Crystal, Case, Method, Remark, "Core-level Mo 3d5/2 binding energy (from the Fermi level, calibrated to one measured line) [eV]", Core-level Mo 3d5/2 binding-energy shift (relative to the substrate's own line) [eV]
clean Mo(110) surface, "surface Mo atom (bonded to 10 Mo, and to Cl of the adsorbate; 0.1 Å above the adsorbate-free surface's top heavy atom; one of 8 alike) beside the adsorbed product of the step TiCl2* → TiCl* + Cl* (earlier: TiCl4 dissociates at its bond to Cl, then the fragment gives Cl to the face), coverage 0.89 × 10¹⁴ cm⁻²", RPBE ΔSCF on r2SCAN+rVV10 geometries, "its lab check passed, but had no case like this; the product may have lower forms", 227.76, -0.14